Simulation summary

With MACE-MPA-0 (machine-learned potential), we obtain for Hf2Si2SO7 (Cm) (remark: without LO-TO splitting) an ω_max(Γ) of 962 cm-1.
Calculations on MnFeCoNi5 (Pmm2) (-0.5% biaxial strain in the (001) plane) with DFT (PBEsol) yield a density of states within about 0.2 eV of the Fermi energy of 0.839 states/eV per atom, a spin polarization near the Fermi level of -14.49 %, a highest spin magnetic moment among all atomic sites of 3.084 μ_B, a strain energy of 0.456 meV/atom and a half-trace of the in-plane stress tensor (compression negative) of -1.347 GPa.